Computed values

| Compound | Space group | System | Theory | dNN(F–Mg) at q = +1 [Å] | F displacement from the ideal lattice site, charge state +1 [Å] | dNN(F–Mg) at q = -1 [Å] | F displacement from the ideal lattice site, charge state -1 [Å] |
|---|---|---|---|---|---|---|---|
| MgZn3Se4 | P-43m | fluorine replacing selenium, alloy with an ordered atomic arrangement | HSE06 | 1.88 | 0.72 | 1.86 | 1.26 |